DFT results

Ruddlesden-Popper Ba₂ZrO₄, Rh substitutional on Zr (Rh_Zr), 1 out of 5
functional: r2SCAN
net spin moment of the cell: 1 μB
largest spin moment on one atom: 0.496 μB

orthorhombic Ca₃InN₃ (space group Cmcm), neutral native N interstitial (Nᵢ), 28 atoms per supercell
functional: TASK
remark: doubtful: the result may have an error that comes from the set-up or the analysis
largest spin moment on one atom: 0.101 μB

FeMn4CoPt4 (space group Amm2)
functional: PBEsol
formation energy: -0.02 eV per atom

Mg2Ir5ZnB2 (space group P4/mbm), Pt substituting for Ir (14-fold site), 1 in 20
functional: r2SCAN
density of states within about 0.4 eV of the Fermi level: 0.313 states/eV per atom

tetragonal TaVSi₂As₂ (space group P4mm), neutral vacant Si site (Va_Si), 24 atoms per supercell
functional: PBEsol
density of states within about 0.4 eV of the Fermi level: 0.407 states/eV per atom

monoclinic WMo₃S₆Te₂ (space group Pm), neutral native Te interstitial (Teᵢ), 24-atom simulation cell, with respect to the elemental phases
functional: r2SCAN+SOC
remark: doubtful: it includes the strain energy of another functional's geometry
formation energy: 3.21 eV

(010)-oriented monoclinic Ba₃Zn₄Ge₂ surface (space group C2/m), 8.8 Å slab
functional: r2SCAN
mean distance to the nearest neighbour: 2.731 Å
distance between the film's outermost nuclei: 6.978 Å
shortest distance between two atoms: 2.409 Å

MgCo4Ga3 (space group R-3m), In substituting for Ga (8-fold site), 1 in 12
functional: r2SCAN
lattice constant a: 4.079 Å
lattice constant c: 19.98 Å
mean distance from the doped site to its 8 nearest neighbours: 2.539 Å
change in volume per atom: 1.886 %

tetragonal CsCo₂Se₂ (space group I4/mmm), Zn substitutional on Co (Zn_Co), doped with 10% zinc
functional: r2SCAN+rVV10
density of states within about 0.4 eV of the Fermi level: 0.291 states/eV per atom
spin polarisation near the Fermi level: -70.53 %
net spin moment of the cell: 22 μB
largest spin moment on one atom: 2.224 μB

(110)-oriented tetragonal Ti₂V₂Mn surface (space group I4/mmm), 6.4 Å slab
functional: r2SCAN
remark: doubtful
surface energy: 2.09 J/m²

monoclinic Ga₅AlN₅As (space group Cm)
functional: r2SCAN+D4
density of states within about 0.4 eV of the Fermi level: 0.035 states/eV per atom

hexagonal LaAuBi (space group P6₃/mmc), In substitutional on Au (In_Au), 1 out of 12
functional: AM05
computed gap between filled and empty levels: 0.000 eV